Calculated properties

Compound, System, Method, Remark, Binding energy E_b of the nitrogen 1s level with respect to the vacuum level of the surface without adsorbates (calibrated to one measured line) [eV], N 1s relative binding energy (substrate line set to zero) [eV], N 1s initial-state shift vs. the substrate line [eV], Final-state term of ΔE_B(N 1s) relative to the substrate peak [eV]
a-Si₃N₄ with 4.3 NH₂/nm² and 4.3 NH/nm², "surface N atom (bonded to 3 Si, and to Hf of the adsorbate; 1.4 Å below the adsorbate-free surface's top heavy atom) beside intact adsorbed HfI4, at a coverage of 0.86/nm²", r2SCAN ΔSCF on r2SCAN+rVV10 geometries, "its lab check passed, but had no case like this; one small patch, and a learned potential made the glass; the surface is metastable, as it has a lower form; at best metastable, as a reacted form is lower", 402.05, 1.03, 1.50, -0.47